Simulation summary

[HSE06] GaV3O8 in Cm: magnetization M = 0.00 μB per atom
[r2SCAN] NdFe2Al (001) in Pmma: γ_surf = 0.91 J m-2
[r2SCAN] CrGe (chromium monogermanide) in P213, (100) surface: work function Φ = 4.31 eV
[r²SCAN+rVV10] Cd5OS4 (100) in P21: γ_surf = 0.61 J m-2
[r²SCAN+rVV10] Li2MgH4 in P4122 (remark: the crystal is unstable): decomposition energy per H2 released = 0.74 eV per molecule
[r²SCAN+U] AlCrF5 in Immm: calculated E_gap = 1.55 eV
[ab initio molecular dynamics (r²SCAN, at a learned potential's melting point)] LaAu2Si2 in I4/mmm (remark: with its light atoms made heavier): mean self-diffusion coefficient D of the liquid at the calculated melting temperature from ab initio molecular dynamics = 1.6 10⁻⁵ cm²/s
[r2SCAN] Ac2PuO6 in P-3m1: shear modulus G = 48 GPa, Young's modulus E = 129 GPa
[r2SCAN] Ni3Cu13 in Amm2: enthalpy of formation = 0.03 eV atom⁻¹
[r2SCAN] Mg2Cu3Zn in R-3m: atomic volume = 14.4 Å³ per atom
[r2SCAN] ScIr3Si7 in R-3c: magnetization M = 0.00 μB per atom
[r²SCAN+U] RbFeIO6 in P312 (remark: the magnetic order is undecided): magnetization M = 0.44 μB per atom
[r2SCAN] Na3SbO4 (trisodium antimonate) in P2/c, (011) surface: γ_surf = 0.72 J m-2
[r²SCAN+U] Sr5Cr5O14 in R-3m: enthalpy of formation = -2.68 eV atom⁻¹
[HSE06] triclinic cobalt(II) metavanadate: elastic modulus E at the HSE06 level = 117 GPa, HSE06 shear modulus G = 47 GPa, bulk modulus K at the HSE06 level = 75 GPa, specific Young's modulus = 27.6 GPa cm³/g
[r2SCAN] TiTaSi (013) in Fddd: γ_surf = 2.51 J m-2